Calculated properties

InGa3NP2As (Pmm2), +3% biaxial strain in the (001) plane / GGA-PBEsol / volume 19.8 Å³ per atom
NbNi4 (I4/m) / MACE-MPA-0 (machine-learned potential) / volume 12.2 Å³ per atom